DFT results

ordered CaSe0.25Te0.75 (Cmmm, No. 65) / SevenNet-l3i5 (machine-learned potential) / lowest optical phonon at the zone centre (negative if imaginary): 48.95 cm⁻¹